* *CH<sub>3</sub>CH → *CH<sub>3</sub> + *CH on the Si-terminated (111) facet of NiSi<sub>2</sub>: RPBE//rev-vdW-DF2 (remark: not checked against measurements) Δ<sub>r</sub>E for separately adsorbed species -0.12 eV
* hydroxylated wurtzite ZnO(0001), with 5.6 bridging OH per nm², reaction OH* + aniline → NHPh* + H2O, 1.08 nm² cell: optB88-vdW//r²SCAN+rVV10 (remark: not checked against measurements; the polar slab has an unscreened field) ΔE, separated reactants → adsorbed products -1.18 eV, ΔE<sub>rxn</sub> (separated reactants → separated products) -0.21 eV, by-product desorption energy 0.96 eV
* amorphous SiO<sub>2</sub> with 4.1 OH/nm², reaction CCTBA → Co2(CO)5(C6H10)* + CO (CCTBA = dicobalt hexacarbonyl tert-butylacetylene), 1.45 nm² supercell: r²SCAN+rVV10 (remark: not checked against measurements; one patch of a glass that a learned potential made; the slab has a lower form) ΔE, separated reactants → adsorbed products 0.40 eV, ΔE<sub>rxn</sub> (separated reactants → separated products) 0.64 eV, by-product desorption energy 0.25 eV
* the reaction CH3C(C)C(C)CHCHCC* + O* → CH2C(C)C(C)CHCHCC* + OH* on Ru(0001): RPBE//rev-vdW-DF2 (remark: not checked against measurements) Δ<sub>r</sub>E for separately adsorbed species 0.83 eV
* amorphous HfO2 with 6.7 OH per nm², reaction O-H* + Hf(NMe2)4 → O-Hf(NMe2)3* + HNMe2 (Hf(NMe2)4 = tetrakis(dimethylamido)hafnium) at a full inhibitor layer of 2,2,6,6-tetramethyl-3,5-heptanedione (enol) (bound by Hthd + OH* → C11H19O2* + H2O; 1.7 per nm²), 1.19 nm² cell: HSE06-D3(BJ)//r²SCAN+rVV10 (remark: not checked against measurements; a surface atom is drawn up, over an unknown barrier; one patch of a glass that a learned potential made) ΔE, separated reactants → adsorbed products 0.46 eV, ΔE<sub>rxn</sub> (separated reactants → separated products) 0.26 eV
* HfSiO<sub>4</sub> (amorphous), reaction Si-O + H2O → Si-OH + H-O of one molecule with one Si-O bond, one bond chosen for product stability, 1.68 Å long, coordination 4 O at the attacked Si and 2 Si at the leaving O, angle at that O 130°: r²SCAN+rVV10 (remark: this method missed its lab check on reaction energies; a learned potential made the glass; other bonds change too; the search is unsure in glasses with a metal) reaction energy ΔE referenced to the isolated molecule and the bare glass, negative if favorable -1.01 eV
* the reaction CpH* → (Cp)* + H* on Ru/Si-terminated CsCl-type RuSi(110): rev-vdW-DF2 (remark: not checked against measurements) Δ<sub>r</sub>E for separately adsorbed species 0.29 eV
* IrF<sub>5</sub>(ads) → IrF<sub>4</sub>(ads) + F(ads) on the Ir(211) surface: rev-vdW-DF2 (remark: this method puts whole depositions too far uphill) Δ<sub>r</sub>E for separately adsorbed species -0.74 eV
* AlN(0001), with NH2 on three in four of the top Al atoms and NH3 on the rest, reaction N-H* + Ru(EtCp)(NC4H4) → N-Ru(EtCp)* + pyrrole (Ru(EtCp)(NC4H4) = (ethylcyclopentadienyl)(pyrrolyl)ruthenium), 1.00 nm² cell: rev-vdW-DF2//r²SCAN+rVV10 (remark: not checked against measurements; other bonds change too; the polar slab has an unscreened field) ΔE, separated reactants → adsorbed products 0.78 eV, ΔE<sub>rxn</sub> (separated reactants → separated products) 1.30 eV, by-product desorption energy 0.51 eV
* reaction AlH(iPr-amd)* → AlH* + iPr-amd* on Al/Co-terminated CoAl(110), iPr-amd: N,N'-diisopropylacetamidinate: r²SCAN+rVV10//rev-vdW-DF2 (remark: this method puts whole depositions too far uphill; the slab's lower magnetic state isn't used) Δ<sub>r</sub>E for separately adsorbed species 1.15 eV
* CCHCHC(ads) → CCHCC(ads) + H(ads) on the Mo(110) surface: optB88-vdW//rev-vdW-DF2 (remark: not checked against measurements) Δ<sub>r</sub>E for separately adsorbed species 0.05 eV
* bond-breaking step that turns adsorbed Ti(NH<sub>2</sub>)Cl<sub>2</sub> into adsorbed Ti(NH<sub>2</sub>)Cl plus chlorine adatom on N/Ti-terminated TiN(100): optB88-vdW//rev-vdW-DF2 (remark: this method puts whole depositions too far uphill) Δ<sub>r</sub>E for separately adsorbed species 0.63 eV